an O vacancy near the interface of amorphous Al2O3 on β-Ga2O3(-201), 1.1 Å into the β-Ga2O3 from interface 1, total charge +2, reaction: H in the O vacancy + H on a nearby anion → the vacancy + H2 by HSE06 + transition-state theory with a kT/h prefactor (remark: one path at one site in one model; the reactants have a lower arrangement; not checked against measurements) -> log10(k_forward [s⁻¹]), ZPE included, at 125 °C 8.2, log10(k_forward [s⁻¹]), ZPE included, at 400 °C 10.3
V_O near the a-Al2O3/a-In3GaZn2O8 interface, 0.6 Å into the amorphous In3GaZn2O8 from interface 2, total charge +2, reaction: H in the O vacancy + H on a nearby anion → the vacancy + H2 by HSE06 + transition-state theory with a kT/h prefactor (remark: one path at one site in one model; the reactants have a lower arrangement; not checked against measurements) -> log10(k_forward [s⁻¹]), ZPE included, at 125 °C -0.5, log10(k_forward [s⁻¹]), ZPE included, at 400 °C 5.2
intact Ga–O bond near the amorphous HfO2/amorphous InGa3Zn2O8 interface, 2.2 Å into the amorphous InGa3Zn2O8 from interface 1, total charge 0, reaction: Ga-O + NH3 → Ga-NH2 + H-O by r2SCAN+rVV10 + transition-state theory with a kT/h prefactor (remark: one path at one site in one model; more than one step, with one saddle converged; not checked against measurements) -> log10(k_forward [s⁻¹]), ZPE included, at 125 °C 0.3, log10(k_forward [s⁻¹]), ZPE included, at 400 °C 5.7
host O atom near the interface of a-HfO2 on a-InGaZn4O7, 1.8 Å into the amorphous HfO2 from interface 1, total charge +1, reaction: O-H → H on another O, sought towards the channel's middle by HISS + transition-state theory with a kT/h prefactor (remark: one path at one site in one model; not checked against measurements) -> log10(k_forward [s⁻¹]), ZPE included, at 125 °C 9.1, log10(k_forward [s⁻¹]), ZPE included, at 400 °C 10.9, decadic logarithm of the ZPVE-corrected rate constant of the reverse reaction in s⁻¹ at 125 °C 8.1, decadic logarithm of the ZPVE-corrected rate constant of the reverse reaction in s⁻¹ at 400 °C 10.3
Ge dangling bond backed by two Si and one Ge near the interface of SiO2 on relaxed Si0.5Ge0.5(001), 0.9 Å into the Si0.5Ge0.5 from interface 1, total charge 0, reaction: Ge• + HF → Ge-F + H by HSE06 + transition-state theory with a kT/h prefactor (remark: one path at one site in one model; the released atom ends up bonded, not free; not checked against measurements) -> log10(k_forward [s⁻¹]), ZPE included, at 125 °C -1.3, log10(k_forward [s⁻¹]), ZPE included, at 400 °C 4.8
threefold-coordinated As with a dangling bond (bonded to one Al, one Ga and one In) near the interface of Al2O3 on As-terminated (001) In0.5Ga0.5As, 1.0 Å into the In0.5Ga0.5As from interface 2, the lower As-terminated (001) face of In0.5Ga0.5As against Al2O3, total charge 0, reaction: As-H → bare As + H in a nearby bond by r2SCAN + transition-state theory with a kT/h prefactor (remark: one path at one site in one model; the bonds that change differ from those named; not checked against measurements) -> log10(k_forward [s⁻¹]), ZPE included, at 125 °C -2.6, log10(k_forward [s⁻¹]), ZPE included, at 400 °C 4.0
O₂Si-back-bonded Si dangling bond near the SiO2/Si(001) interface of model 2, 0.9 Å into the amorphous SiO2 from interface 1, total charge 0, reaction: Si-H + H2O → Si-OH + H2 by RPBE + transition-state theory with a kT/h prefactor (remark: one path at one site in one model; not checked against measurements) -> log10(k_forward [s⁻¹]), ZPE included, at 125 °C -5.0, log10(k_forward [s⁻¹]), ZPE included, at 400 °C 2.5
near-interface Si dangling bond with three C neighbours in SiO2 on the polar 4H-SiC surfaces, 0.8 Å into the 4H-SiC from interface 1, the Si face, (0001), of 4H-SiC against SiO2, total charge 0, reaction: Si-H + HCl → Si-Cl + H2 by r2SCAN + transition-state theory with a kT/h prefactor (remark: one path at one site in one model; not checked against measurements) -> log10(k_forward [s⁻¹]), ZPE included, at 125 °C -4.5, log10(k_forward [s⁻¹]), ZPE included, at 400 °C 2.9, decadic logarithm of the ZPVE-corrected rate constant of the reverse reaction in s⁻¹ at 125 °C -3.2, decadic logarithm of the ZPVE-corrected rate constant of the reverse reaction in s⁻¹ at 400 °C 3.6
Ge_2O≡Ge dangling bond near the Ge(001)/Al2O3 interface, 0.3 Å into the Ge from interface 2, the lower (001) face of Ge against Al2O3, total charge +1, reaction: Ge-H → bare Ge + H in a nearby bond by r2SCAN + transition-state theory with a kT/h prefactor (remark: one path at one site in one model; a route with other bond changes is lower; a carrier stays in the bands, so the reacting atoms have another charge; not checked against measurements) -> log10(k_forward [s⁻¹]), ZPE included, at 125 °C -8.6, log10(k_forward [s⁻¹]), ZPE included, at 400 °C 0.4, decadic logarithm of the ZPVE-corrected rate constant of the reverse reaction in s⁻¹ at 125 °C 8.9, decadic logarithm of the ZPVE-corrected rate constant of the reverse reaction in s⁻¹ at 400 °C 10.8
V_O near the a-Al2O3/a-InGa3Zn2O8 interface, 1.7 Å into the amorphous InGa3Zn2O8 from interface 2, total charge 0, reaction: the O vacancy + H2 → 2 H on its cations by r2SCAN + transition-state theory with a kT/h prefactor (remark: one path at one site in one model; more than one step, with one saddle converged; not checked against measurements) -> log10(k_forward [s⁻¹]), ZPE included, at 125 °C 0.8, log10(k_forward [s⁻¹]), ZPE included, at 400 °C 6.0, decadic logarithm of the ZPVE-corrected rate constant of the reverse reaction in s⁻¹ at 125 °C -0.9, decadic logarithm of the ZPVE-corrected rate constant of the reverse reaction in s⁻¹ at 400 °C 5.0
V_O near the a-Al2O3/a-InGaZnO4 interface, 5.1 Å into the amorphous Al2O3 from interface 1, total charge +1, reaction: H in the O vacancy → the vacancy + H on a nearby anion by HISS + transition-state theory with a kT/h prefactor (remark: one path at one site in one model; not checked against measurements) -> log10(k_forward [s⁻¹]), ZPE included, at 125 °C -18.9, log10(k_forward [s⁻¹]), ZPE included, at 400 °C -5.7, decadic logarithm of the ZPVE-corrected rate constant of the reverse reaction in s⁻¹ at 125 °C 5.7, decadic logarithm of the ZPVE-corrected rate constant of the reverse reaction in s⁻¹ at 400 °C 8.9
silicon dangling bond back-bonded to three silicon atoms near the interface of Si2N2O with Si(001), 1.0 Å into the Si from interface 2, total charge 0, reaction: Si-H → bare Si + H on a nearby anion by RPBE + transition-state theory with a kT/h prefactor (remark: one path at one site in one model; the same calculation in HSE06 missed its lab check) -> log10(k_forward [s⁻¹]), ZPE included, at 125 °C -18.9, log10(k_forward [s⁻¹]), ZPE included, at 400 °C -5.7, decadic logarithm of the ZPVE-corrected rate constant of the reverse reaction in s⁻¹ at 125 °C -2.9, decadic logarithm of the ZPVE-corrected rate constant of the reverse reaction in s⁻¹ at 400 °C 3.8
germanium dangling bond back-bonded to three germanium atoms near the interface of SiO2 with Ge(001), 0.7 Å into the Ge from interface 1, total charge 0, reaction: Ge• + HF → Ge-F + H by RPBE + transition-state theory with a kT/h prefactor (remark: one path at one site in one model; the released atom ends up bonded, not free; an end point may not be fully relaxed; not checked against measurements) -> log10(k_forward [s⁻¹]), ZPE included, at 125 °C -6.7, log10(k_forward [s⁻¹]), ZPE included, at 400 °C 1.5, decadic logarithm of the ZPVE-corrected rate constant of the reverse reaction in s⁻¹ at 125 °C 1.0, decadic logarithm of the ZPVE-corrected rate constant of the reverse reaction in s⁻¹ at 400 °C 6.1
an O vacancy near the interface of Al2O3 on GaN(0001), 1.1 Å into the amorphous Al2O3 from interface 1, the Ga face, (0001), of GaN against Al2O3, total charge +1, reaction: H in the O vacancy → the vacancy + H on a nearby anion by HISS + transition-state theory with a kT/h prefactor (remark: one path at one site in one model; not checked against measurements) -> log10(k_forward [s⁻¹]), ZPE included, at 125 °C -13.9, log10(k_forward [s⁻¹]), ZPE included, at 400 °C -2.7, decadic logarithm of the ZPVE-corrected rate constant of the reverse reaction in s⁻¹ at 125 °C 5.7, decadic logarithm of the ZPVE-corrected rate constant of the reverse reaction in s⁻¹ at 400 °C 8.9
an N vacancy near the interface of SiO2 on the polar faces of GaN, 1.3 Å into the GaN from interface 1, the Ga face, (0001), of GaN against SiO2, total charge +1, reaction: the N vacancy + H2 → 2 H on its cations by r2SCAN + transition-state theory with a kT/h prefactor (remark: one path at one site in one model; not checked against measurements) -> log10(k_forward [s⁻¹]), ZPE included, at 125 °C -2.8, log10(k_forward [s⁻¹]), ZPE included, at 400 °C 3.9, decadic logarithm of the ZPVE-corrected rate constant of the reverse reaction in s⁻¹ at 125 °C -10.8, decadic logarithm of the ZPVE-corrected rate constant of the reverse reaction in s⁻¹ at 400 °C -0.9
V_O near the interfaces of a Hf0.5Zr0.5O2/SiO2 bilayer on Si(001), 1.7 Å into the amorphous Hf0.5Zr0.5O2 from interface 2, the first interface of SiO2 with Hf0.5Zr0.5O2, total charge +1, reaction: H in the O vacancy → the vacancy + H on a nearby anion by r2SCAN + transition-state theory with a kT/h prefactor (remark: one path at one site in one model; not checked against measurements) -> log10(k_forward [s⁻¹]), ZPE included, at 125 °C -12.2, log10(k_forward [s⁻¹]), ZPE included, at 400 °C -1.7